r2SCAN predicts that rhombohedral CuGdO2 (R-3m) (600 K) has a phonon thermal conductivity (κ_ph) of 7.3 W/mK, a κ_L (isotopically pure) of 7.4 W/mK, a lattice thermal conductivity at a grain size of 100 nm of 4.3 W/mK, a thermal diffusivity due to phonons of 3.0 mm²/s, an isochoric heat capacity per unit volume of 2.45 MJ/(m³ K) and a mode-heat-capacity-weighted average anharmonic linewidth as a percentage of frequency of 6.2.